Simulation summary

* reaction Ru(acac)3* → Ru(CH3C(O)CHC(CH2)O)(acac)2* + H* on Ru(0001) precovered with 3.8 NH per nm², 1.59 nm² cell, acac: acetylacetonate: harmonic transition-state theory on rev-vdW-DF2 (remark: this method missed its lab check on clean surfaces' barriers; may be too fast, as any rise to the separated fragments isn't counted) log10 of the rate constant of the forward reaction in s⁻¹ at 200 °C 13.0, log10 of the rate constant of the forward reaction in s⁻¹ at 300 °C 13.1, log10 of the rate constant of the forward reaction in s⁻¹ at 400 °C 13.1